Computed values

RPBE on r2SCAN geometries predicts that one impact of a neutral 50 eV Ar atom on (2×1)-reconstructed silicon (100) surface with one bromine atom bonded to each dimer atom (incident along the surface normal, on a trajectory passing 0.93 Å from the Br atom 2.1 Å above the top and 0.70 Å from the Si atom at the top, substrate at 0 K, at the moment of maximum force on the projectile) (remark: not checked against measurements; one trajectory, not a mean) has a potential energy with respect to the substrate at rest and the projectile at infinite separation of 22.67 eV.